r²SCAN gives Si impurity at the (10-13) symmetric tilt boundary with [1-210] tilt axis in hexagonal close-packed Ru (replacing the most tightly squeezed ruthenium atom, one solute atom for every 0.67 nm²) (remark: this method missed its lab check) a segregation energy relative to a substitutional site in bulk Ru (negative = favorable segregation) of -0.33 eV.